Computed values

1. CdGeRb2 (Cmcm): vdW-DF (remark: doubtful: it includes the strain energy of another functional's geometry) heat of formation -0.28 eV atom⁻¹
2. La2O4Pt (I4/mmm): DFT-PBEsol heat of formation -2.29 eV atom⁻¹
3. Cd3MgS2Te2 (Pmm2), +1.6% biaxial strain in the (100) plane: PET-OMat-S+D3(BJ) (machine-learned potential) atomic volume 29.4 Å^3/atom
4. Ca4ZnO5 (I4): rigid-ion Morse (force field) elastic tensor component C44 50.54 GPa, Voigt-Reuss-Hill Poisson ratio ν_VRH 0.261, polycrystalline longitudinal sound velocity 7.268 km s⁻¹, polycrystalline transverse sound velocity 4.131 km s⁻¹, θ_D^el 583.8 K
5. Cd3Se5TeZn3 (P3m1), under biaxial strain of +1.6% in the (0001) plane: LDA+U average electron effective mass 0.07 mₑ
6. MgS2Sr (Pmmn): TASK calculated minimum direct energy gap 3.985 eV
7. Co3CuMo3 (R3m), at 4 gigapascals: EAM (force field) atomic volume 13.5 Å^3/atom
8. ordered Ca2IrCoAl0.5Ga0.5 (C2): DFT-PBEsol mean distance d_avg of the 3 nearest atoms from the Co site 2.445 angstrom
9. Cr2MoN4V (P-6m2), (0001)-plane biaxial strain: -2.25%, cell clamped out of plane: DFT-r2SCAN DOS near E_F (about ±0.2 eV) 0.435 states/eV per atom, energy relative to the unstrained structure 23.57 meV atom⁻¹, mean in-plane stress σ_∥ (positive = tensile) -20.50 GPa
10. Mg2O6SbSc (R3): DFT-r2SCAN lattice parameter along the a axis 5.204 angstrom, length of lattice vector c 14.04 angstrom, ρ 4.711 g cm⁻³, average nearest-neighbor distance 2.007 angstrom
11. Al12AuPtSr2 (I4/mmm): DFT-PBEsol bulk modulus B 78 GPa
12. TiCo2Ga (Fm-3m): DFT-r2SCAN θ_D^el 510.1 K
13. Al4Cu2Pt (C2/m), lattice fixed to that of CoCu2Al4: DFT-HSE06 (remark: doubtful: the k-mesh, or the interpolation on it, may be too coarse) DOS near E_F (about ±0.2 eV) 0.315 states/eV per atom
14. CuIn2NaSe4 (Ama2): DFT-r2SCAN heat of formation -0.70 eV atom⁻¹
15. Cd2SrTe4Y (Cmmm): r²SCAN-L calculated bandgap 0.00 eV
16. Cd6O8Si (Fm-3m), at 2 gigapascals: MACE-MPA-0 (machine-learned potential) atomic volume 13.3 Å^3/atom
17. CuLa2N3 (Immm): SevenNet-0 (machine-learned potential) heat of formation -0.81 eV atom⁻¹
18. ordered BaAl1.5In0.5O4 (P3): HISS calculated bandgap 5.41 eV
19. ordered Sc0.4In0.4Ga0.2N (R-3m): r²SCAN+rVV10 average electron effective mass 0.51 mₑ
20. N2SrZr (I-42d): DD-r²SCANH calculated bandgap 3.64 eV
21. ordered SbGaS0.5Te2.5 (Cm): DFT-r2SCAN atomic volume 35.9 Å^3/atom
22. As2F2O6Zr (P-3m1), ε_[0001] = -2.4%, uniaxial: r²SCAN+D3(BJ) (remark: doubtful: it relaxed to a cell whose proportions differ from the given one's by over 8%) calculated bandgap 4.40 eV
23. Ga2O7Si2 (C2/m), ε_[001] = -2.4%, uniaxial: PET-OMat-S (machine-learned potential) energy relative to the unstrained structure 4.375 meV atom⁻¹, stress along the uniaxial loading direction (positive for tension) -5.251 GPa
24. Al3SbAs2 (P-3m1), P3m1 order with 17% unlike pairs: DFT-HSE06 (remark: doubtful: it includes the strain energy of another functional's geometry) heat of formation -0.19 eV atom⁻¹
25. SrAuBi (P63/mmc), on the lattice of CaAuBi: DFT-r2SCAN average nearest-neighbor distance 2.993 angstrom, mean distance d_avg of the 12 nearest atoms from the Sr site 3.451 angstrom
26. AlPd3 (Pm-3m): DFT-PBEsol DOS near E_F (about ±0.2 eV) 0.801 states/eV per atom, mean Fermi velocity ⟨v_F⟩ 3.537 10⁵ m/s, Hill shear modulus 63.60 GPa, VRH Young's modulus 171.8 GPa, elastic tensor component C11 237.3 GPa, elastic tensor component C12 169.2 GPa
27. ordered Mg0.5Cd0.5Te (Amm2), +3% strain along [010], no Poisson relaxation: optB88-vdW calculated bandgap 1.17 eV
28. Ba6BiCdSb (P-6): vdW-DF (remark: doubtful: it includes the strain energy of another functional's geometry) heat of formation -0.74 eV atom⁻¹
29. Cs2NaO4Sb (I-4): DFT-PBEsol bulk modulus B 32 GPa
30. Ta8GaP3 (P422): DFT-HSE06 (remark: doubtful: it includes the strain energy of another functional's geometry) heat of formation -0.67 eV atom⁻¹
31. C2Nb2Ta (C2/c): WC (remark: doubtful: it includes the strain energy of another functional's geometry) heat of formation -0.67 eV atom⁻¹
32. Ta3Nb2W3 (Immm): optB86b-vdW DOS near E_F (about ±0.2 eV) 0.892 states/eV per atom